First-principles data

rhombohedral yttrium scandium nitride (YScN$_{2}$) (R3m), O$_{N}$ center (site 8 of 8), 1 in 24 by DFT (PBEsol) (remark: doubtful: it relaxed to a cell whose proportions differ from the given one's by over 8%) → calculated gap between filled and empty levels 0.000 eV
trigonal HfSn$_{3}$S$_{3}$Se$_{5}$ (P3m1), Sb$_{Sn}$ center (site 1 of 3), 1 in 9 by rVV10 → calculated gap between filled and empty levels 0.000 eV
Mo4S7Te (P3m1), neutral S vacancy (site 3 of 7), 36-atom cell by r²SCAN+D3(BJ) → calculated gap between filled and empty levels 0.000 eV
B1 InN by MS-PBEl → calculated gap between filled and empty levels 0.019 eV
InAl5As3Sb3 (P3m1), Pb substituting for In, 1 in 4 by DFT (r2SCAN) (remark: doubtful: the moment doesn't fit the electron count, so bands are partly filled on this k-mesh) → calculated gap between filled and empty levels 0.000 eV
rhombohedral In$_{4}$GaAs$_{3}$Sb$_{2}$ (R3m) by hybrid DFT (HSE06) → calculated gap between filled and empty levels 0.000 eV
TaNbAs2 (Imm2), neutral Ta-on-Nb antisite, under -2.4% of biaxial strain in the (001) plane ({001} on the underlying tetragonal axes), 36-atom cell by hybrid DFT (HSE06) → calculated gap between filled and empty levels 0.000 eV
monoclinic barium calcium uranium oxide (Ba$_{2}$CaUO$_{6}$) (P2$_{1}$/c), neutral Ba$_{U}$ center, 40-atom cell by DD-r²SCANH → calculated gap between filled and empty levels 1.666 eV, net spin moment of the cell 4 μB, largest spin moment on one atom 0.616 μB
tetragonal lithium indium gallium telluride (Li$_{2}$InGaTe$_{4}$) (I$\bar{4}$), neutral Ga$_{Li}$ center (site 2 of 2), 40-atom cell by hybrid DFT (HSE06) → calculated gap between filled and empty levels 1.228 eV
rhombohedral Ba$_{4}$SiGe (R$\bar{3}$m), neutral Va$_{Ge}$ center, 24-atom cell by DFT (PBEsol) → calculated gap between filled and empty levels 0.000 eV
hexagonal tantalum niobium nitride (Ta$_{4}$Nb$_{3}$N$_{7}$) (P$\bar{6}$m2), O$_{N}$ center (site 3 of 4), 14.3% O by hybrid DFT (HSE06) → calculated gap between filled and empty levels 0.000 eV
rhombohedral Cd$_{7}$S$_{4}$Se$_{3}$ (R3), As$_{S}$ center (site 1 of 2), 1 in 8 by hybrid DFT (HSE06) → calculated gap between filled and empty levels 0.000 eV
monoclinic Ag$_{2}$In$_{2}$S$_{3}$Te (C2), As$_{Te}$ center, 20% As by DFT (PBEsol) (remark: doubtful: the moment doesn't fit the electron count, so bands are partly filled on this k-mesh) → calculated gap between filled and empty levels 0.000 eV
tetragonal Rb$_{2}$CuAuCl$_{2}$Br$_{4}$ (I4/mmm), S$_{Br}$ center, 1 in 12 by DSH (remark: doubtful) → calculated gap between filled and empty levels 0.000 eV
hexagonal Ga$_{2}$SeS (P$\bar{6}$m2), Ge$_{Ga}$ center (site 2 of 4), 1 in 24 by BEEF-vdW → calculated gap between filled and empty levels 0.000 eV
AgAlS2 (P3m1), Bi substituting for S (4-fold site), 25% Bi by hybrid DFT (HSE06) → calculated gap between filled and empty levels 0.000 eV
orthorhombic In$_{2}$GaBAs$_{4}$ (Pmm2), C$_{As}$ center (next to 2 B), 1 in 16 by r²SCAN+D4 → calculated gap between filled and empty levels 0.000 eV
tetragonal indium telluride (InTe) (I4/mcm) by hybrid DFT (HSE06) → calculated gap between filled and empty levels 0.000 eV
Bi2Al4O9 (Pbam), As substituting for O (site 3 of 4), 1 in 18 by DFT (PBEsol) → calculated gap between filled and empty levels 0.321 eV
triclinic Hf$_{4}$Zr$_{2}$Ti$_{2}$AsS$_{15}$ (P1) by LAK → calculated gap between filled and empty levels 0.000 eV
HfZrS2Te2, Ti substituting for Hf in a sheet, 1 in 6 by hybrid DFT (HSE06) → calculated gap between filled and empty levels 0.021 eV
CuInS2 (R3m), N substituting for S (next to 1 Cu and 3 In), 1 in 14 by PBEsol+D3(BJ) → calculated gap between filled and empty levels 0.000 eV
rhombohedral Ga$_{5}$Al$_{3}$N$_{4}$P$_{4}$ (R3m), neutral Va$_{P}$ center (next to 1 Al and 3 Ga), 48-atom cell by DFT-LDA → calculated gap between filled and empty levels 0.000 eV
rhombohedral CsSbCl$_{6}$ (R$\bar{3}$), neutral Va$_{Cl}$ center, 32-atom cell by GW (G₀W₀@r²SCAN) → calculated gap between filled and empty levels 2.490 eV